Simulation summary

r2SCAN predicts that a missing nitrogen atom near the interface of Al0.25Ga0.75N coherently grown on GaN(0001) (Al0.25Ga0.75N side of interface 1, which is the Ga-polar (0001) face of GaN, 3.5 Å in, 1 Al + 3 Ga nearest neighbours) (remark: one site in one model; the same calculation in HSE06 missed its lab check) has an effective correlation energy U (charge +2) of -0.15 eV, an effective correlation energy U (charge +1) of 2.59 eV and an effective correlation energy U (charge 0) of 0.25 eV.
HSE06 predicts that interstitial hydrogen near the interface between amorphous SiO2 and amorphous InGaZnO4 in model 2 (amorphous SiO2 layer, 0.4 Å away from interface 2, bonded to 1 oxygen when the charge is +1 and to 1 zinc when it is -1) (remark: one site in one model; the H stays a proton, with its electrons on the stack's own atoms; its depth differs with its charge; this method missed its lab check) has an effective correlation energy U (charge 0) of -2.48 eV.
r2SCAN predicts that (O2)_i in amorphous In–Ga–Zn–O (In:Ga:Zn = 1:3:2) (mean over sites beside voids) (remark: a learned potential made the glass; not checked against measurements, and a related check on crystals missed) has an effective correlation energy U of 0.02 eV.
HISS gives C on Si's site near the interface of SiO2 on the polar faces of 4H-SiC (0.8 Å into the 4H-SiC from interface 1, the Si face, (0001), of 4H-SiC against SiO2, at a site bonded to 3 C + 1 O) (remark: one site in one model; includes a wider rearrangement of the stack; its depth differs with its charge; the same calculation in HSE06 missed its lab check) an effective correlation energy U (charge +1) of -0.43 eV and an effective correlation energy U (charge 0) of 2.79 eV.
TASK predicts that an O vacancy near the interface of amorphous Al2O3 on amorphous InGaZn4O7 (3.7 Å into the amorphous InGaZn4O7 from interface 1, at a site bonded to 1 In + 3 Zn) (remark: one site in one model; not converged with the cell's size; a lower structure may be missing; the same calculation in HSE06 missed its lab check) has an effective correlation energy U (charge +1) of -0.32 eV.
HSE06 (relaxed in HSE06) predicts that N on O's site in amorphous InGaZnO4 (cooled at 270 K/ps) (at an O site originally bonded to Ga at 1.90 Å, Ga at 2.04 Å, In at 2.12 Å, In at 2.30 Å) (remark: a learned potential made the glass; not checked against measurements, and a related check on crystals missed; one site in one model) has an effective correlation energy U of -0.69 eV.
HSE06 gives amorphous Ga2O3 with one O atom replaced by N (at the oxygen site whose three bonds to gallium measured 1.79, 1.86 and 1.98 Å before defect formation) (remark: a learned potential made the glass; not checked against measurements, and a related check on crystals missed; a single hole may be bound too weakly; one site in one model) an effective correlation energy U of 0.92 eV.
HSE06 (relaxed in HSE06) predicts that interstitial O in amorphous In-Ga-Zn-O with an In:Ga:Zn atomic ratio of 1:2:1 (site hosting a peroxo group at net defect charge 0, with Ga–O (1.97 Å) and Zn–O (2.06 Å) bonds to one atom and two In–O bonds (2.15, 2.16 Å) to the other) (remark: a learned potential made the glass; not checked against measurements, and a related check on crystals missed; one site in one model) has an effective correlation energy U of -1.37 eV.